Simulation summary

[DFT (r2SCAN)] diffusive transport of fluorine along the Σ3[1-10](112) symmetric tilt GB in molybdenum (bcc) (remark: this method missed its lab check): interstitial F migration energy along [1-10] = 0.86 eV, interstitial F migration energy along [11-1] = 1.01 eV